First-principles data

1. α-cristobalite SiO₂(101) with a single-silanol surface concentration of 4.9 × 10¹⁴ cm⁻², reaction O-BH2* + NH3 → O-BH(NH2)* + H2 (co-reactant's ligand exchange; following O-H* + BH3 → O-BH2* + H2; the grafted B is bonded to one O of the surface), cell area 1.63 nm²: rev-vdW-DF2//r2SCAN+rVV10 (remark: r2SCAN+rVV10 missed its lab check on barriers) activation barrier (from the adsorbed state) 0.98 eV, transition-state energy (relative to the separated reactants) -0.30 eV, reverse barrier (from the adsorbed products) 1.10 eV
2. bare Ge(100), with buckled dimers (p(2×2)), reaction WF6 → WF5* + F* (dissociative adsorption), 1.28 nm² cell: RPBE//r2SCAN+rVV10 (remark: r2SCAN+rVV10 missed its lab check on barriers; a lower path may exist; the saddle covers only part of the step) activation barrier (from the adsorbed state) -0.24 eV, transition-state energy (relative to the separated reactants) 0.69 eV, reverse barrier (largest rise from a minimum to a saddle) 0.34 eV, overall barrier (largest rise from any state to a later one) 0.77 eV
3. Si(100)-(2×1), with one H on each dimer atom, etch step H2O2(g) → H2O (near the surface, with no covalent bond to it) + O (on the site's neighbour Si and a further Si), with the surface's Si-Si and P-Si parted (the first reaction of H2O2 near the Si-Si back bond of (*Si)2(*SiH)SiH; doped with P; P in place of a subsurface Si, two bonds from the site), 1.18 nm² cell: r2SCAN+rVV10 (remark: this method missed its lab check on barriers; a state is metallic, and so sensitive to the k-mesh; another bond may react more easily; for very heavy doping, and the dopant's effect is uncertain by about 0.1 eV) activation barrier (from the adsorbed state) 0.26 eV, transition-state energy (relative to the separated reactants) -0.07 eV, reverse barrier 3.85 eV, overall barrier (largest rise from any state to a later one) 0.26 eV